- reaction Ru(acac)2(CO)2* → Ru(CH3C(O)CHC(CH2)O)(acac)(CO)2* + H* on Ru(10-11), acac: acetylacetonate: r2SCAN+rVV10//rev-vdW-DF2 (remark: the same calculation in rev-vdW-DF2 missed its lab check; close to its periodic image, so may depend on the cell's size) Ea from the adsorbed reactant 0.11 eV, TS energy vs. gas-phase reactant -5.38 eV
- elementary step AlH3(N(CH3)3)(ads) → AlH2(N(CH3)3)(ads) + H(ads) on Rh(111) bearing a Cl precoverage of 6.0 nm⁻², 1.01 nm² surface supercell: optB88-vdW//rev-vdW-DF2 (remark: the same calculation in rev-vdW-DF2 missed its lab check on clean surfaces' barriers; an adsorbed state may be short-lived; it may split as it lands; the saddle has no imaginary mode on a rigid slab; the saddle is mainly another motion than the bond's breaking) Ea from the adsorbed reactant 0.06 eV